Within r²SCAN, Cs3Pb2P7O21 (P-1) is found to have a mean Bader charge (Cs) of 0.92 e, a mean Bader charge (Pb) of 1.60 e, a mean Bader charge (P) of 3.85 e and a mean Bader charge (O) of -1.57 e.